Simulation summary

ωB97X-D3(BJ) gives the gas-phase reaction Hf(CH3O)(MeCp)2(CH3) + Si(O)(OSiH3)2 → Hf(OSi(CH3)(OSiH3)2)(CH3O)(MeCp)2 (second reactant: a molecular model of a silanone, which is an Si=O; surface modeled: silica) a Hf-C distance (broken bond, in the product) of 4.74 Å, a Hf-C Mayer bond order (broken bond, in the product) of 0.00, a Hf-O distance (new bond in the product) of 2.00 Å, a Hf-O Mayer bond order (new bond in the product) of 0.85, a Si-C distance (new bond in the product) of 1.85 Å and a Si-C Mayer bond order (new bond in the product) of 1.23.
ωB97X-D3(BJ) gives the product complex of the gas-phase reaction Hf(MeCp)2(CH3)2 + SiH(NH2)3 → HfH(MeCp)(CH3)2 + Si(NH2)3(cyclo[C(CH3)CHCHCHCH]) (singlet; second reactant: a molecular model of a hydride on nitride; surface modeled: silicon nitride) a Hf-C distance (bond that the reaction breaks) of 4.50 Å, a Hf-C Mayer bond order (bond that the reaction breaks) of 0.00, a Si-H distance (bond that the reaction breaks) of 3.05 Å, a Si-H Mayer bond order (bond that the reaction breaks) of 0.00, a Hf-H distance (bond that the reaction forms) of 1.92 Å and a Hf-H Mayer bond order (bond that the reaction forms) of 0.98.
ωB97X-D3(BJ) predicts that the gas-phase reaction Hf(CH3O)3Cp + SiH(OSiH3)3 → HfH(CH3O)3 + Si(OSiH3)3(cyclo[CHCHCHCHCH]) (second reactant: a molecular model of a hydride; surface modeled: silica) has a Hf-C distance (reacting bond in the first reactant) of 2.51 Å, a Hf-C Mayer bond order (reacting bond in the first reactant) of 1.56, a Hirshfeld charge on the Hf in the first reactant of 0.73 e, a Si-H distance (reacting bond in the second reactant) of 1.47 Å, a Si-H Mayer bond order (reacting bond in the second reactant) of 0.97 and a Hirshfeld charge on the Si at the reaction site in the second reactant of 0.56 e.